Simulation summary

## Mo(N(CH3)2)4 adsorbed on Si-terminated tetragonal MoSi2(112) precovered with 1.2 N(CH3)2 per nm², A = 1.65 nm²
RPBE//rev-vdW-DF2 results
remark: the same calculation in rev-vdW-DF2 missed its lab check on clean surfaces
E_ad (negative = bound): -0.14 eV

## N-on-O substitutional defect near the amorphous HfO2/amorphous In3GaZn2O8 heterointerface, 0.5 Å from interface 1 in a-In3GaZn2O8, coordinated by 1 Ga, 1 Hf and 1 Zn
HSE06 results
remark: one site in one model; this method missed its lab check
Fermi contact coupling of 14N at the atom carrying the most spin, charge state +3: 25.9 MHz

## gaseous Zr(NHMe)(NMe2)3, name: tris(dimethylamido)(methylamido)zirconium
binary-encounter-Bethe (BEB) theory on Hartree-Fock orbitals with an ωB97M-V threshold results
remark: not checked against measurements
Maxwellian electron-impact ionization rate coefficient at T_e = 2 eV: 1.2e-15 m³/s
Maxwellian electron-impact ionization rate coefficient at T_e = 3 eV: 7.8e-15 m³/s
Maxwellian electron-impact ionization rate coefficient at T_e = 5 eV: 4.5e-14 m³/s
Maxwellian electron-impact ionization rate coefficient at T_e = 10 eV: 2.2e-13 m³/s

## α-cristobalite SiO2(101) with 4.9 single silanols per nm², band of the C-H stretch of CH3 bonded to N (the lower in wavenumber of 2 such; 4 modes per cell) at the reacting site after the step O-SiMe3* + Sn(NMe2)4 → O-Sn(NMe2)3* + SiMe3(NMe2) (earlier: SiMe3(NMe2) binds at O-H and loses NMe2 as HNMe2), 1.6 nm² cell
PBEsol results
remark: such values missed their lab check in r2SCAN+rVV10; the product may have lower forms
intensity-weighted band centre (harmonic): 2881 cm-1